PdPtGeSi (space group Pm, #6) | MACE-MPA-0 (machine-learned potential) | atomic volume: 16 A^3/atom
TaMo<sub>2</sub>N<sub>3</sub> (space group P-3m1, #164) | r²SCAN | atomic volume: 10 A^3/atom